{"formula": "YAlWO6", "sg": "P312, no. 149", "xc": "PET-OMAD-S+D3(BJ) (machine-learned potential)", "wavenumber of the lowest-lying optical phonon at the Brillouin zone centre (negative if imaginary) [1/cm]": 126.7, "average κL at 300 K [W/mK]": 6.349, "lattice contribution to the thermal conductivity normal to the c axis at 300 K [W/mK]": 6.653, "c-axis κ_lat at 300 K [W/mK]": 5.741, "isotropic average of the lattice thermal conductivity tensor at 300 K in the absence of isotopic disorder [W/mK]": 6.364}
{"formula": "Mg2Sc2Pt4B", "sg": "I4/mmm, no. 139", "xc": "r2SCAN+SOC", "mean atomic volume [Å³ per atom]": 16.1}